Calculated properties

rev-vdW-DF2 predicts that the band of the bend of SiH bonded to Si (mixed with the bend of SiH bonded to three Si; one mode per cell) at the reacting site after the step SiH2Cl* → SiH* + HCl(g) (at two bonded surface atoms (Si-SiH2Cl and Si-H)) on Si(110) slab with H atoms on the remaining surface sites (1.3 nm² surface cell) (remark: not checked against measurements; the product may have lower forms) has an I_IR per cell (E ⊥ surface) of 3.0 km/mol.
LDA on rescaled PBEsol geometries predicts that the step running along the [1-11] direction on the (110) facet of elemental tantalum [No. 229] (one atomic layer in height, derived from (5 4 -1) without reconstruction, steps separated by terraces of width 12.1 Å) (remark: the same calculation in r2SCAN+rVV10 missed its lab check) has a step energy per repeat unit along the edge of 517 meV and a step energy per unit length of 183.3 meV/Å.
CCSD(T)//ωB97X-D3(BJ) gives the reaction Mg(OAc)(g) + e⁻ → Mg(g) + OAc⁺(g, rearranged) + 2e⁻ (remark: not checked against measurements) a thermodynamic threshold energy at 0 K of 11.36 eV.
PBEsol ΔSCF on r2SCAN geometries gives H in an interstitial position next to N at the O position (H_{i}–N_{O}) in cubic yttrium sesquioxide [No. 206] (charge 0, atom: O with 4 Y at 2.23 to 2.37 Å, 2.9 Å from the defect) (remark: such values missed their lab check) an O 1s XPS chemical shift relative to the defect-free host of -0.08 eV.
r2SCAN on r2SCAN+rVV10 geometries predicts that reacted MeSO3H (split into CH3O3S (on Hf) and H (on O)) on amorphous HfO2 with a surface OH density of 6.7 nm⁻² (adsorbate coverage of 0.84 per nm²) (remark: one small patch, and a learned potential made the glass; other products may be lower) has an adsorbate-induced VL shift vs. the surface before adsorption of -0.18 eV.
non-spin-polarized r2SCAN+rVV10//rev-vdW-DF2 gives the reaction Al(CH3CH(CH2)CH3)2* → Al(CH3CH(CH2)CH3)* + CH3CH(CH2)CH3* on RhAl(110) (remark: the same calculation in rev-vdW-DF2 missed its lab check; these minima needn't be the lowest) an intrinsic forward barrier from the minimum immediately before the transition state of 0.114 eV and a barrier of the reverse reaction from the nearest minimum on the product side of the transition state of 0.196 eV.
HISS gives near-interface oxygen vacancy in a-HfO2/a-InGaZnO4 (0.5 Å into the amorphous InGaZnO4 from interface 2, total charge 0, reaction: the O vacancy + H2 → 2 H on its cations) (remark: one path at one site in one model; the H2 is bound to the site; not checked against measurements) an apparent reaction barrier measured from the isolated neutral site and gaseous H2 of 1.34 eV and an energy of the final state with respect to the neutral site plus free H2 of 0.40 eV.
optB88-vdW//r2SCAN+rVV10 predicts that the reaction O-H* + Ru(tmm)(CO)3 → O-Ru(CO)3(tmm·H)* (Ru(tmm)(CO)3 = tricarbonyl(trimethylenemethane)ruthenium) at a full inhibitor layer of acetylacetone (enol) (bound by Hacac + OH* → C5H7O2* + H2O; 3.6 per nm²), less one molecule per cell, on OH-terminated amorphous Al2O3 (7.2 OH nm⁻²) (surface cell area 1.11 nm²) (remark: not checked against measurements; an unconfirmed saddle; one patch of a glass that a learned potential made; the slab has a lower form) has an energy of the transition state with respect to the separated reactants of 1.10 eV, an E_a from the adsorbed state of 1.71 eV and an E_TS(inhibited) − E_TS(uninhibited), each at its best site of 0.71 eV.